First-principles data

At the HSE06 hybrid DFT level, MgCdSi2P4 [I-4] (+2.4% biaxial strain in the (001) plane) (remark: without LO-TO splitting) shows a top zone-centre optical mode of 487 cm^-1.
At the r2SCAN meta-GGA level, CdMgO₂ [R-3m, no. 166] (under biaxial strain of +2% in the (0001) plane) shows a computed minimum direct energy gap of 2.401 eV.
According to DFT (PBEsol), Rb2LaBiTe3S [Pm] has a V/N of 36 A^3/atom.
At the HSE06 hybrid DFT level, GaZn₂Nb [P4/mmm, no. 123] shows an elastic stiffness coefficient c13 of 74.88 GPa, an elastic stiffness coefficient c33 of 236.7 GPa, an elastic stiffness coefficient c44 of 93.92 GPa, a Poisson's ratio (Voigt–Reuss–Hill average) of 0.228, a longitudinal wave speed c_L in a polycrystal of 5.611 km/s and a S-wave velocity of the polycrystalline material of 3.330 km/s.
At the PET-OMAD-S (machine-learned potential) level, Ti₂ZrSiO₈ [Cmmm, no. 65] shows a V/N of 10 A^3/atom.
According to optB88-vdW, Si₂Ge₃C [Imm2, no. 44] (remark: doubtful: it includes the strain energy of another functional's geometry) has an E_form of 0.3 eV per atom.
At the HSE06 hybrid DFT level, CdNaRbTe₂ [I-4m2, no. 119] shows a computed bandgap of 1.8 eV.
According to DFT (PBEsol), K₂N₃Br [P4/mbm, no. 127] (remark: doubtful) has a hole effective mass (harmonic mean over directions) of 1.878 m₀.